First-principles data

## H_i in a-InGaZnO₄ (quench rate 270 K/ps)
HSE06 (relaxed in HSE06) results
remark: a learned potential made the glass; not checked against measurements; some of its traps are shallow in r2SCAN, and may ionise in a larger cell
SD over sites of E(OH beside 2 trapped e⁻) − E(hydride) at q = -1: 0.41 eV